Computed values

## Ag2 Al3 Ga1 Na2 O8 (space group P1, triclinic)
HSE06 results
volume per atom: 13 Å³/atom

## N4 Ti3 (space group Cmmm, orthorhombic), (021) surface plane
r2SCAN results
WF: 6.3 eV